DFT results

Compound, Case, Method, Remark, "log10 k (Eyring, per bond, k in s⁻¹, 80 °C, 1 M etchant)"
OH⁻-induced splitting of the Si–N bond of the water-solvated silicon nitride cluster Si(OH)3-NHSiH3, "1 additional explicit water molecule(s), etchant 1 mol/L, associative pathway", ωB97M-V/C-PCM//B3LYP-D4, this method missed its lab check; the change with temperature is unreliable; with so few waters the barrier may be far off; ωB97M-V's Si-N barriers are far below those from measured etch rates, 4.8